When the reaction H(g) → H(surface) on initially clean β-Si₃N₄(10-10) with 6.0 H/nm² adsorbed (1.32 nm² slab cell) is calculated with rev-vdW-DF2//r2SCAN+rVV10 (remark: not checked against measurements; a rebuilt layer, which a real surface needn't reach), the average reaction energy from zero to this coverage is -3.96 eV.
We ran harmonic transition-state theory on optB88-vdW//rev-vdW-DF2 on the reaction MoCp(CO)2(NO)* → MoCp(CO)(NO)* + CO* on Mo(321) precovered with 10.8 NH per nm² (slab cell with a surface area of 1.67 nm²) (remark: the same calculation in rev-vdW-DF2 missed its lab check on clean surfaces' barriers; the saddle has no imaginary mode on a rigid slab; an earlier saddle may be higher; may be too fast, as any rise to the separated fragments isn't counted) and found that its decadic logarithm of the reactive sticking coefficient at 300 °C in the absence of blocking by the layer is 0.0.
We ran HSE06 hybrid DFT on the Fᵢ defect in fluorite calcium difluoride (net spin moment: 0 μB for charge +1, 1 μB for charge 0) (remark: the spin is unsure; may be a broken-symmetry spin state; one vibration describes it poorly; such values missed their lab check) and found that its HR factor, q = +1, starting at the q = 0 geometry is 49, its ħΩ (charge +1, +1/0 configuration coordinate) is 24 meV, its HR factor, q = 0, starting at the q = +1 geometry is 99, its ħΩ (charge 0, +1/0 configuration coordinate) is 25 meV and its emission linewidth at 0 K for electron capture by the +1 charge state is 0.52 eV.
We ran r2SCAN ΔSCF on r2SCAN+rVV10 geometries on a C atom (in CH3; bonded to 3 H, and to O of the surface) of reacted GaMe3 (split into C2H6Ga (on O) and CH3O (with O from the slab, with no bond to the surface)) on clean (111)-oriented Cu₂O surface (surface coverage 0.81 nm⁻²) (remark: not checked against measurements; another termination may be more stable; the surface is metastable, as it has a lower form; includes a rearrangement of the slab; other products may be lower) and found that its initial-state effect on the C 1s BE shift relative to the C atom bonded to 3 H and Ga in GaMe3 vapor is 2.57 eV.
When a Ga atom (bonded to 5 O; 3.96 Å from the defect) at an O vacancy (charge 0; the missing O was bonded to 3 Ga; nearest metals Ga at 1.7 Å, Ga at 1.7 Å, Ga at 2.1 Å, Ga at 3.1 Å and Ga at 3.2 Å) in Ga₂O₃ (amorphous) is calculated with HSE06 on r2SCAN geometries (remark: such values missed their lab check; a learned potential made the glass), the ⁷¹Ga C_Q is 24.3 MHz.
We ran r2SCAN molecular dynamics on a struck Se lattice atom in WSe₂ (tungsten(IV) selenide) (2H polytype, 3 W bonds, 150-atom cell, 0 K, lattice relaxed with r2SCAN+rVV10, recoil direction [0.7 0.3 -1 0.48], 31° from a bond, straight path passing 0.9 Å from the Se atom 4.6 Å ahead, single trajectory, initial kinetic energy 67.5 eV) and found that its recoil atom kinetic energy after 6.21 fs is 59.99 eV, its recoil atom kinetic energy after 8.09 fs is 53.60 eV, its recoil atom kinetic energy after 12.27 fs is 39.00 eV, its recoil atom kinetic energy after 18.28 fs is 34.22 eV, its recoil atom kinetic energy after 28.27 fs is 29.21 eV and its recoil atom kinetic energy after 41.34 fs is 12.03 eV.
When layered perovskite Sr₄Ti₃O₁₀ (Ruddlesden-Popper type) with Pb occupying 1 of the Sr sites in every 2 formula units (P1 space group, no applied stress) is calculated with r2SCAN+rVV10 (remark: not checked against measurements), the normalised weight w_O at the valence band edge is 0.63, the normalised weight w_Pb at the valence band edge is 0.32 and the Ti contribution to the conduction band minimum is 0.95.
When the recoil ejection of HfCl4 from the surface of amorphous HfO₂ with 6.7 OH per nm², then with OH replaced by Cl at 6.7 per nm² (outward normal recoil on the HfCl₄ moiety as a whole, bridging ligands shared with neighbours included, surface coordination 2 Hf-O/4 Cl-Hf, Hf 2.37 Å down from the highest atom, 1.19 nm² surface cell, 0 K) is calculated with r2SCAN meta-GGA (remark: a learned potential made the glass), the average net atomic charge (Bader) per O atom bonded to it before the recoil is applied is -1.21 e.
We ran r2SCAN+rVV10 on CO on the clean SrO-terminated tetragonal SrTiO₃(001) surface (associative (non-dissociative) adsorption at 0.83 nm⁻²) (remark: the real surface's reconstruction is left out; a bond of the surface opens) and found that its q_ads (Bader, net) is -0.22 e and its vacuum energy level shift on adsorption is 0.82 eV.
We ran optB88-vdW//rev-vdW-DF2 on Zr(CH3C(CH2)CH3)CpCl2 adsorbed on Al-terminated D023-ZrAl3(110) (remark: the same calculation in rev-vdW-DF2 missed its lab check; a bond is so stretched that an adsorbate may be little more than its pieces; some starts fell apart, so it may be short-lived) and found that its E_f (vs. Zr(s), CH₄(g), HCl(g), H₂(g)) is 3.13 eV.
We ran r2SCAN-D4//ωB97X-D3(BJ) on the reaction TeH(NiPr₂)(g) + e⁻ → Te(NiPr₂)⁻(g) + H(g) (remark: not checked against measurements) and found that its thermochemical threshold Eth(0 K) is 0.92 eV.
When a neutral Sb atom on As's site in bare (110) face of GaAs with +3.0% strain parallel to the surface (in-plane supercell area 1.44 nm²) is calculated with r2SCAN+rVV10 (remark: this method missed its lab check), the segregation energy from the sixth atomic layer to the top atomic layer, negative if favourable is -0.28 eV, the ΔE_seg(L6→L2), negative for favourable segregation is -0.03 eV, the ΔE_seg from layer 6 to layer 3, negative when the atom prefers layer 3 is -0.05 eV and the E_seg(6→4), negative = favourable is -0.02 eV.
When the gas-phase dissociative electron attachment e⁻ + Zr(NHMe)(NMe2)3 → Zr(NHMe)(NMe2)2⁻ (rearranged) + NMe2 is calculated with r2SCAN-D4//ωB97X-D3(BJ) (remark: not checked against measurements), the thermochemical threshold Eth(0 K) is 3.44 eV.
We ran RPBE on r2SCAN geometries on the Sc_Nb defect in hexagonal NbN (niobium(III) nitride) [P-6m2] (remark: not checked against measurements) and found that its Sc impurity formation energy, referenced to bulk Sc and bulk Nb is -0.10 eV.
We ran transition-state theory on r2SCAN+rVV10 on the reaction Si-H* + Al2Me6 → Si-Al2Me5* + CH4 (ligand exchange on a hydrogen-ended surface) on H:Si(100)-2×1 with both atoms of every dimer singly terminated (A_cell = 1.18 nm²) (remark: not checked against measurements) and found that its log10(kf/s⁻¹) at 100 °C starting from the adsorbed pre-reaction complex is -8.7, its log10(kf/s⁻¹) at 200 °C starting from the adsorbed pre-reaction complex is -4.2, its log10(kf/s⁻¹) at 300 °C starting from the adsorbed pre-reaction complex is -1.2 and its log10(kf/s⁻¹) at 400 °C starting from the adsorbed pre-reaction complex is 0.8.
We ran HSE06 hybrid DFT on the Hᵢ–P_N center in wurtzite gallium mononitride (total spin moment of 1 μB in the 0 charge state and 0 μB in the -1 charge state, with a metastable structure in the -1 charge state) (remark: one charge is never the lowest (negative U); such values missed their lab check) and found that its Franck–Condon shift dFC in charge state 0, from the geometry of charge state -1 is 1.02 eV, its HR factor, q = 0, starting at the q = -1 geometry is 23, its ħΩ (charge 0, 0/-1 configuration coordinate) is 41 meV, its Franck–Condon shift dFC in charge state -1, from the geometry of charge state 0 is 1.34 eV, its HR factor, q = -1, starting at the q = 0 geometry is 25 and its ħΩ (charge -1, 0/-1 configuration coordinate) is 51 meV.
We ran HSE06 on r2SCAN geometries on an In atom (bonded to 5 O; to 6 O without the defect; 2.68 Å from the defect) at an O vacancy (charge +2; the missing O was bonded to 4 In; nearest metals In at 1.7 Å, In at 2.5 Å, In at 2.7 Å, In at 2.7 Å and Zn at 3.5 Å) in amorphous ternary oxide containing indium and zinc in a mole ratio of 1 to 1 (remark: such values missed their lab check, which had only other elements; a learned potential made the glass; the structure isn't a minimum in HSE06) and found that its QCC C_Q for In-115 is 106 MHz.
When gaseous SnCl3(NMe2) (name: trichloro(dimethylamido)tin) is calculated with G0W0@ωB97X-D3(BJ)//ωB97X-D3(BJ) (remark: not checked against measurements), the ionization energy of occupied level 8, counted from the highest, degenerate levels grouped is 13.8 eV, the ionization energy of occupied level 9, counted from the highest, degenerate levels grouped is 14.5 eV, the ionization energy of occupied level 10, counted from the highest, degenerate levels grouped is 15.8 eV, the ionization energy of occupied level 11, counted from the highest, degenerate levels grouped is 15.9 eV, the ionization energy of occupied level 12, counted from the highest, degenerate levels grouped is 16.1 eV and the ionization energy of occupied level 13, counted from the highest, degenerate levels grouped is 17.5 eV.
When the etch step (*Ge)Ge(OH)3 + HF(g) → *GeH + GeF(OH)3(g) (HF breaking the last Ge-Ge back bond) on Ge(111), with one H on each top Ge atom (1.25 nm² cell) is calculated with RPBE//r2SCAN+rVV10 (remark: r2SCAN+rVV10 missed its lab check on barriers), the activation barrier relative to the adsorbed reactants is 2.00 eV, the ΔE‡ measured from the separated reactants is 1.67 eV and the Ea,rev (from adsorbed products) is 1.65 eV.
When an unsupported 8-cation-layer (101) slab cleaved from ferroelectric o-ZrO₂ (Pca21) (polar axis along c, 1×2 cell, F⁻ adsorption on the positive face and F-for-O substitution on the negative face, 3 of each per 74 Å² cell) is calculated with one-shot HSE06 on r2SCAN+rVV10 orbitals and geometries (remark: not checked against measurements; the k-mesh can miss a band edge), the bulk-referenced electron affinity (positive polarization face) is 2.62 eV and the electron affinity E_vac − EC (bulk EC, surface with negative bound polarization charge) is 2.48 eV.
When a shorted capacitor of wurtzite Al0.75Y0.25N (0001) between Ni(111) electrodes (8 cation planes thick, ordered alloy with zigzag chains of the rarer cation, fcc Ni strained to fit the film, abrupt single-domain model) is calculated with LDA on r2SCAN+rVV10 geometries (remark: not checked against measurements), the electric field across the film thickness (negative when opposing the polarisation) is 2.0 MV/cm.
When a surface In atom (bonded to 5 O, and to N of the adsorbate; 1.3 Å below the adsorbate-free surface's top heavy atom; one of 2 alike) beside the adsorbed product of the step OH* + NH3 → NH2* + H2O on hydroxylated bixbyite In2O3(111), with 3.4 bridging OH per nm² (coverage 0.56 per nm²) is calculated with r2SCAN+rVV10 (remark: the product may have lower forms), the shortest In–O bond length is 2.16 angstrom, the longest In–O bond length is 2.30 angstrom and the length of the In-N bond to the adsorbed species is 2.31 angstrom.
We ran LAK on r2SCAN geometries on Ge-doped InSb (F-43m, 4.5×10²⁰ cm⁻³, 3.12% of In sites substituted) (periodic impurity array (q = 0), undoped r2SCAN+rVV10 latt. params., w/o SOC) (remark: not checked against measurements) and found that its doping-induced valence band edge shift (aligned at the host cores) is -0.031 eV, its spectral weight PKm(k) of the valence band edge state is 99 %, its percentage contribution of germanium to the valence band maximum (VBM) is 0.3 %, its CBM shift upon doping, with host-core alignment is -0.252 eV, its spectral weight retained by the conduction band edge is 73 % and its proportion of the CBM wavefunction residing on Ge is 6.4 %.
We ran harmonic transition-state theory on RPBE//rev-vdW-DF2 on the elementary step IrF₆* → IrF₅* + F* on O-covered Ir(211) with 7.3 preadsorbed O atoms per nm² (slab cell with a surface area of 1.09 nm²) (remark: the layer rearranges into a higher form than its reference, and a lower one may exist; may be too fast, as any rise to the separated fragments isn't counted) and found that its log10(kf/s⁻¹) at 200 °C is 1.8, its log10(kf/s⁻¹) at 300 °C is 3.7 and its log10(kf/s⁻¹) at 400 °C is 5.1.
When the Kᵢ defect in rock-salt lead monoselenide [Fm-3m] is calculated with r2SCAN+rVV10 (remark: the guest may have taken a host atom's site), the QTAIM charge of the K atom with the defect in the +1 charge state is 0.76 e.
We ran r2SCAN meta-GGA on silicon at the Σ11 (113)[1-10] symmetric tilt boundary of body-centered cubic W (A = 1.00 nm² per solute) (remark: not checked against measurements) and found that its energy change on moving the solute from a substitutional site in bulk W to its most stable site on either fracture surface is -2.81 eV.
We ran rev-vdW-DF2 on the decomposition of RhCl₂* to RhCl* + Cl* over Al/Rh-terminated RhAl(110) in the presence of coadsorbed Al(CH₃) (6.9 nm⁻²) (slab cell with a surface area of 1.01 nm²) (remark: this method puts whole depositions too far uphill; an adsorbed state may be short-lived; only a state on top of the layer, and a chemisorbed one may have been missed; the layer rearranges into a higher form than its reference, and a lower one may exist) and found that its reaction energy relative to isolated adsorbed species, without coadsorbate interactions is -4.71 eV.
We ran HSEsol on a vanadium-on-Si substitution next to a Sc-on-Si substitution in 4H-carborundum [P6₃mc] (most stable geometry for each charge state) (remark: not checked against measurements) and found that its V_rel (q = -1, EF = VBM) is 12.9 Å³, its relaxation volume at charge -1, Fermi level at the bottom of the conduction band is 12.6 Å³, its biaxial strain coefficient of the formation energy ((001) plane, tensile strain positive) in charge state -1, Fermi energy at the valence-band maximum is -364 meV/%, its lowest slope of formation energy vs. tensile strain among defect orientations, uniaxial stress along [100], charge -1, Fermi level at the valence band maximum is -163 meV/% and its max ∂E_form/∂ε for [100] uniaxial stress, tension positive, maximum taken over orientations, charge state q = -1, εF = VBM is -113 meV/%.
We ran r2SCAN+rVV10 on (Mg, Hf)-codoped wurtzite AlN (25% and 25% of cation sites, respectively) with alternating doped and undoped basal planes (Al₂₄Mg₁₂Hf₁₂N₄₈ cell relaxed to zero stress, P reversal in 48 f.u., lowest-energy path obtained with no constraints imposed) and found that its volume per cation at the transition state is 23.32 Å³, its ratio of lattice constants c/a at the transition state is 1.346 and its calculated electronic band gap (at the transition state) is 2.5 eV.
When the Va_Si–Nᵢ center in cubic OsSi (osmium monosilicide) [Pm-3m] is calculated with r2SCAN meta-GGA, the point-defect relaxation volume from a 216-site supercell calculation is 1.3 Å³, the shortest defect–Si distance is 1.72 angstrom, the d(N–vac) is 1.60 angstrom and the Bader charge of the N defect atom is -1.60 e.
We ran HSE06 hybrid DFT on the Si_Hf–N_O center in ordered Hf₀.₅Zr₀.₅O₂ [Pc] (polar orthorhombic phase, Hf and Zr in alternate (001) planes, charge +2, spin 1/2, on the O site with 2 Hf and 2 Zr at a mean 2.19 Å, about C1 symmetry, nucleus: O with 1 Hf at 2.07 Å and 2 Zr at 2.11 to 2.18 Å, 2.51 Å from the atom with the most spin) and found that its ¹⁷O A-tensor eigenvalue of smallest magnitude is -16.0 MHz, its oxygen-17 hyperfine interaction tensor eigenvalue with the middle absolute value is -16.1 MHz, its largest-magnitude principal value of the ¹⁷O hyperfine tensor is -45.7 MHz and its core correction A1c to the ¹⁷O Fermi-contact hyperfine coupling is 7.99 MHz.
We ran r2SCAN+rVV10 on one N2 molecule in amorphous phase of La₂Si₂O₇ (remark: not checked against measurements; a learned potential made the glass; in some cells a lower path may be missing, or what the saddle joins is unconfirmed, or the top is approximate, as no saddle converged, or the barrier is only a lower bound for its path, or one of the path's saddles is unconfirmed, so the barrier may be too low) and found that its median permeation activation energy EP (5 cells, maximum along the most favorable pathway through the glass, measured from the free gas) is 2.34 eV and its median ZPE-corrected permeation barrier over 5 cells, from the free gas to the highest point of the easiest path through the amorphous network is 2.40 eV.